Simulation summary

formula & system & method & remark & result \\
\hline
interstitial C at the Σ3 (111)[1-10] symmetric tilt grain boundary in CsCl-type NiAl & one solute atom per 0.57 nm² & r2SCAN & not checked against measurements & Rice-Wang ΔW_sep per solute, most favorable free-surface site on either side of the fracture (< 0 embrittling) -0.23 eV; ΔW_sep per unit area with the solute on its preferred fracture surface, at the most stable site -0.06 J m-2; surface segregation energy from an interstitial site in bulk NiAl, solute at its most stable site on either fracture surface (negative if bound) -1.55 eV \\
a-InGaZnO (In:Ga:Zn = 3:2:1) & O atom (bonded to 2 In and 1 Ga; 2.47 Å from the defect) at interstitial H (charge -1; as H on metal; nearest metals In at 1.9 Å, In at 2.0 Å, Ga at 2.8 Å, Ga at 3.0 Å and In at 3.5 Å) & LAK on r2SCAN geometries & such values missed their lab check; a learned potential made the glass; the structure isn't a minimum in HSE06; usually not the lowest form at this charge & electric quadrupole coupling constant C_Q of the O-17 nucleus 4.90 MHz \\